{"compound": "wurtzite AlN", "space_group": "P6_3mc, No. 186", "system": "defect pair of a nitrogen vacancy and substitutional beryllium on the aluminum site, charge -1, spin 1/2, about Cs symmetry, nucleus: Al with 3 N at 1.90 to 1.91 Å, with the most spin", "method": "DD-PBE0 on HSE06 geometries", "²⁷Al nuclear quadrupole coupling constant (NQCC) [MHz]": -0.95, "Voronoi atomic spin population ρ [electrons]": 0.261}
{"compound": "θ-Al2O3", "space_group": "C2/m", "system": "F on O's site next to N on O's site, charge +1, spin 1/2, on the O site with 3 Al at a mean 1.83 Å and the O site with 3 Al at a mean 1.79 Å, about C1 symmetry, nucleus: Al with 3 O at 1.75 to 1.79 Å and 1 N at 1.83 Å, 1.83 Å from the atom with the most spin", "method": "PBEsol on HSE06 geometries", "²⁷Al nuclear quadrupole coupling constant (NQCC) [MHz]": 5.24, "Voronoi atomic spin population ρ [electrons]": 0.005}